DFT results

## wurtzite AlN with 16.7% Sc on the cation sublattice, (0001) film, εxx = εyy = +1%, single SQS cell (Al40Sc8N48), lowest unconstrained switching pathway found, 48 f.u. switched
PBEsol results
remark: not checked against measurements
energy barrier for polarization reversal: 71.6 meV per formula unit

## the aqueous cleavage of the Si-O bond of Si(OSiH3)2(SiH3)-OSiH3 (a cluster model of silicon's native oxide) by acid hydrolysis with H3O⁺, 3 further explicit waters, etchant at 1 mol/L, an alternative to the lowest path found, direct path with no adduct
ωB97M-V/SMD//B3LYP-D4 results
remark: this method missed its lab check; probably too high, as the hydronium must stay beside the bond
free energy of activation ΔG_act (25 °C, max. rise from reactants or any prior minimum): 99.9 kJ mol⁻¹